DFT-PBEsol gives Ti substituting for Hf (site 2 of 3) in Hf6C5 in R-3m (1 in 18) a lattice constant a of 3.596 angstrom, a lattice constant c of 41.27 angstrom, an average nearest-neighbor distance at the 4-coordinate dopant site of 2.124 angstrom and a relative change in volume per atom of -1.110 %.